Simulation summary

DFT (r2SCAN) gives MnNi7 (space group Fm-3m) (-1.5% biaxial strain in the (001) plane) a lowest q = 0 optical phonon frequency ν_opt (minus sign if imaginary) of 136.6 1/cm. DFT (PBEsol) gives trigonal TlSbTeO6 (space group P312, trigonal) (biaxial ε∥ = +1%, (0001) plane) a lowest q = 0 optical phonon frequency ν_opt (minus sign if imaginary) of 46.01 1/cm, an orientationally averaged electronic relative permittivity εr,∞ of 4.018, a mean long-wavelength refractive index of 2.004 and a Δn (ne − no) of -0.076. DFT (PBEsol) predicts that monoclinic Ge3Si6C (space group Cm, monoclinic) (+1.5% [001] uniaxial strain) has a lowest q = 0 optical phonon frequency ν_opt (minus sign if imaginary) of 92.50 1/cm. PET-MAD-S 1.6 (machine-learned potential) gives chalcopyrite AgGaSe2 (space group I-42d, tetragonal) a lowest q = 0 optical phonon frequency ν_opt (minus sign if imaginary) of 30.26 1/cm. DFT (r2SCAN) predicts that rhombohedral CaSc2ZrO6 (space group R3, rhombohedral) (sheared by +1.2% between the [11-20] and [0001] axes) has a lowest q = 0 optical phonon frequency ν_opt (minus sign if imaginary) of 175.8 1/cm, an orientationally averaged electronic relative permittivity εr,∞ of 4.173 and a mean long-wavelength refractive index of 2.043. DFT (PBEsol) gives cubic HgO2 (space group Pa-3, cubic) (under 15 GPa pressure) a lowest q = 0 optical phonon frequency ν_opt (minus sign if imaginary) of -27.53 1/cm. DFT (PBEsol) predicts that tetragonal RuNi8 (space group I4/mmm, tetragonal) has a lowest q = 0 optical phonon frequency ν_opt (minus sign if imaginary) of 173.2 1/cm. BLYP gives hexagonal Sc2O3 (space group P63/mmc, hexagonal) a lowest q = 0 optical phonon frequency ν_opt (minus sign if imaginary) of 90.99 1/cm.